DFT results

With optB88-vdW on rev-vdW-DF2 geometries, we obtain for an ordered monolayer of the thiol C8H18S (R-SH → RS* + H*, R = octyl, H* on a surface anion) on pristine α-Al2O3(1-102) (remark: this kind of calculation missed its lab check) a packing density with the lowest energy per molecule (out of 2.74 and 4.11) of 4.11 molecules/nm².

Calculations on an ordered monolayer of the carboxylic acid C12H22O2 (R-COOH → RCOO* + H*, R = undec-10-enyl, H* on a surface anion) on pristine (10-10) surface of wurtzite ZnO with optB88-vdW on rev-vdW-DF2 geometries (remark: this kind of calculation missed its lab check) yield a packing density with the lowest energy per molecule (out of 2.98, 3.98 and 4.47) of 2.98 molecules/nm².

With BEEF-vdW on rev-vdW-DF2 geometries, we obtain for an ordered monolayer of the alkene C8H7F9 (Si-H* + R-CH=CH2 → Si-CH2CH2R*, R = 1H,1H,2H,2H-perfluorohexyl) on H-passivated Si(111) surface with one H per top-layer Si (remark: this kind of calculation missed its lab check) a packing density with the lowest energy per molecule (out of 2.23, 2.61 and 3.13) of 2.23 molecules/nm².

Calculations on an ordered monolayer of the carboxylic acid C12H24O3 (R-COOH → RCOO* + ½ H2, R = 11-hydroxyundecyl) on adsorbate-free TiN(100) with BEEF-vdW on rev-vdW-DF2 geometries (remark: this kind of calculation missed its lab check) yield a packing density with the lowest energy per molecule (out of 3.2, 3.74 and 4.48) of 4.48 molecules/nm².

Calculations on an ordered monolayer of the alkyne C8H6 (R-C≡CH → RCC* + ½ H2, R = phenyl) on adsorbate-free Ag(111) surface with optB88-vdW on rev-vdW-DF2 geometries (remark: this kind of calculation missed its lab check) yield a packing density with the lowest energy per molecule (out of 3.47, 3.97 and 4.63) of 4.63 molecules/nm².

Calculations on an ordered monolayer of the aminosilane C10H16F9NSi (O-H* + R-SiMe2(NMe2) → O-SiMe2R* + HNMe2, R = 1H,1H,2H,2H-perfluorohexyl) on 4H-SiC(0001), with one OH on each top Si atom with optB88-vdW on rev-vdW-DF2 geometries (remark: this kind of calculation missed its lab check; on the hexagonally stacked one of this polytype's two terraces) yield a packing density with the lowest energy per molecule (out of 2.04, 2.44 and 3.05) of 2.04 molecules/nm².

Calculations on an ordered monolayer of the thiol C12H26S (R-SH → RS* + H*, R = dodecyl, H* on a surface anion) on bare tetragonal SrTiO3(001), SrO-ended with r²SCAN+rVV10 on rev-vdW-DF2 geometries (remark: this kind of calculation missed its lab check; at one density or more, protons moved, so the layer isn't quite the equation's product) yield a packing density with the lowest energy per molecule (out of 3.3 and 4.95) of 3.30 molecules/nm².

With optB88-vdW on rev-vdW-DF2 geometries, we obtain for an ordered monolayer of the alcohol C8H18O (R-OH → RO* + ½ H2, R = octyl) on adsorbate-free Au(111) surface (remark: this kind of calculation missed its lab check; without the herringbone reconstruction) a packing density with the lowest energy per molecule (out of 3.92, 4.58 and 5.49) of 4.58 molecules/nm².

Calculations on an ordered monolayer of the alcohol C4H10O (R-OH → RO* + ½ H2, R = butyl) on adsorbate-free Rh(111) surface with r²SCAN+rVV10 on rev-vdW-DF2 geometries (remark: this kind of calculation missed its lab check) yield a packing density with the lowest energy per molecule (out of 4.02, 4.6 and 5.36) of 4.02 molecules/nm².

With r²SCAN+rVV10 on rev-vdW-DF2 geometries, we obtain for an ordered monolayer of the carboxylic acid C11H5F17O2 (R-COOH → RCOO* + H*, R = 1H,1H,2H,2H-perfluorodecyl, H* on a surface anion) on clean rutile TiO2 (110) surface (remark: this kind of calculation missed its lab check; sensitive to the slab's thickness; at one density or more, protons moved, so the layer isn't quite the equation's product) a packing density with the lowest energy per molecule (out of 2.09, 2.61 and 3.49) of 2.09 molecules/nm².

With optB88-vdW on rev-vdW-DF2 geometries, we obtain for an ordered monolayer of the thiol C12H26S (R-SH → RS* + H*, R = dodecyl, H* on a surface anion) on bare MgO(100) (remark: this kind of calculation missed its lab check; at one density or more, protons moved, so the layer isn't quite the equation's product) a packing density with the lowest energy per molecule (out of 3.25, 3.79 and 4.55) of 4.55 molecules/nm².

Calculations on an ordered monolayer of the amine C10H6F17N (R-NH2 → RNH2*, R = 1H,1H,2H,2H-perfluorodecyl) on adsorbate-free Re(0001) surface with optB88-vdW on rev-vdW-DF2 geometries (remark: this kind of calculation missed its lab check) yield a packing density with the lowest energy per molecule (out of 2.54, 3.05 and 3.81) of 2.54 molecules/nm².